formula; space group; system; theory; remark; result
Sr2Bi2O2S3; C2/m; -; PBEsol; -; heat of formation -1.59 eV/atom
CdBa₂F₆; P3̄m1; cell parameters taken from Ba₂MgF₆; DD-RSH-CAM; -; calculated Eg^dir 11.04 eV
PtZrGe; F4̄3m; -; PBEsol; -; directional harmonic mean hole mass ⟨1/mh*⟩⁻¹ 0.394 m₀
AgLuSeTe; R3̄m; -; r2SCAN; -; heat of formation -1.14 eV/atom
Al₄SbAs₃; P2₁; -; HSE06; -; lowest zone-center optical phonon frequency (negative if imaginary) 78.64 cm^-1
GeSi₃; I4̄2d; uniaxial strain ∥ [100]: -3%; r2SCAN; -; calculated Eg^dir 0.735 eV
Zn₂Hg₂Se₃S; C2; -; r2SCAN; -; heat of formation -0.56 eV/atom
CaCrF6; R-3; -; PBEsol+SOC; -; net magnetic moment μ 0.25 μ_B/atom
LaLuPt2; Amm2; -; HSE06; -; "transverse elastic wave velocity in the polycrystal 1.583 km/s; Debye temperature from elastic wave velocities 186.0 K"
MgGeAsP; I212121; -; r2SCAN; without LO-TO splitting; highest optical phonon frequency at Γ 366 cm^-1
PdTaTi₂; P4/mmm; -; r2SCAN; -; heat of formation -0.33 eV/atom
Li2BeSiTe4; I-4; at 2 GPa; PET-OMat-S (machine-learned potential); -; mean atomic volume 26.3 Å³/atom
SnZr₂Ag; I4/mmm; -; r2SCAN; -; calculated E_gap 0.00 eV
AuGeTe₄; C2/m; under biaxial strain of +2.4% in the (010) plane, other dimensions fixed; MACE-MPA-0 (machine-learned potential); -; lowest zone-center optical phonon frequency (negative if imaginary) 42.47 cm^-1
MoSe3; Pnma; -; r2SCAN+rVV10; -; "D_calc 5.233 g/cm3; mean nearest-neighbour (NN) spacing 2.334 Å; unit-cell parameter a 13.83 Å; cell length b 4.712 Å; length of lattice vector c 6.484 Å; mean radius of the first coordination shell around the selenium site 2.408 Å"
Zn₅MgSSe₅; Cm; -; HSE06; -; mean distance between the zinc site and the 6 closest atoms 2.824 Å